Simulation summary

With DFT (r2SCAN), we obtain for Ni4Ir (I4/m, #87) a bulk modulus of 239 GPa.
Calculations on Ag4(SO4)Te (P213, #198) with DFT (r2SCAN) yield a bulk modulus of 44 GPa.
With DFT (r2SCAN), we obtain for Cd2GeO4 (Fd-3m) a bulk modulus of 163 GPa.
With DFT (r2SCAN), we obtain for Zr2MoO6 (C2/m) a bulk modulus of 230 GPa.
With DFT (r2SCAN), we obtain for Na2H(BH4) (R3m, #160) a bulk modulus of 20 GPa.
Calculations on AgPd2Se3 (P-3m1, #164) with r²SCAN+rVV10 yield a bulk modulus of 70 GPa.
With DFT (r2SCAN), we obtain for Cu2Al6O5(BO3)4 (Cm) a bulk modulus of 134 GPa.
With r²SCAN+rVV10, we obtain for Tl2BiSbTe4 (P2/m) a bulk modulus of 35 GPa.
Calculations on Ca2BiO2(AsO4) (Cmc21) with DFT (r2SCAN) yield a bulk modulus of 71 GPa.
Calculations on Pb4Ti2Sb2O13 (P1) with r²SCAN+rVV10 yield a bulk modulus of 137 GPa.
Calculations on ilmenite-type NiMnO3 with r²SCAN+U yield a bulk modulus of 206 GPa.
Calculations on Y4SiS3 (I4/mmm, #139) with DFT (r2SCAN) yield a bulk modulus of 89 GPa.
Calculations on Sc2FeIr5B2 (P4/mbm, #127) with DFT (r2SCAN) yield a bulk modulus of 251 GPa.
With DFT (r2SCAN), we obtain for BaHgS2 (Pmc21) a bulk modulus of 39 GPa.
Calculations on LiAl2Te3I (Cm) with r²SCAN+rVV10 yield a bulk modulus of 23 GPa.
Calculations on Ba4Ga3Si (Pmm2, #25) (no spin) with DFT (r2SCAN) yield a bulk modulus of 24 GPa.